r2SCAN gives a neutral Ru-on-Hf antisite defect (13-fold site) in Al2Hf6Ru (P-62m, hexagonal) (27-site supercell) a mean outward shift of the defect site's first shell of neighbours of -0.030 Å and a largest shift of a host atom of 0.099 Å.

HSE06 gives a (1 1 0)-oriented surface of Au2CaMg (P4/mmm, tetragonal) (t_film = 4.8 Å) a calculated band gap of 0.00 eV.

PBEsol predicts that TaNi2Al5 (I4/mmm) has a volume of 13.7 Å³/atom.

r2SCAN gives the neutral O interstitial in AlN2Zr4 (Cmcm, orthorhombic) (28-site supercell) a density of states within about 0.4 eV of the Fermi level of 0.366 states/eV per atom.